Computed values

IrF adsorbed on Ir(111) already carrying 23.3 B adatoms per square nanometre, 1.03 nm² cell | RPBE//rev-vdW-DF2 (remark: the same calculation in rev-vdW-DF2 missed its lab check on clean surfaces; the surface itself rearranges; the search may have missed a lower arrangement of the layer) | formation energy (against Ir(s), HF(g) and H2(g)) -0.66 eV | change in adsorption energy from the clean surface (positive if weaker) -1.36 eV
PF$_2$_ads on rhodium (100) | optB88-vdW//rev-vdW-DF2 (remark: the same calculation in rev-vdW-DF2 missed its lab check) | formation energy (against HF(g), PH3(g) and H2(g)) -3.07 eV